Computed values

Formula  Symmetry  Method  Electron effective mass [m_e]
Cs$_3$LiIrO$_4$  C2/c, No. 15  r2SCAN  21.00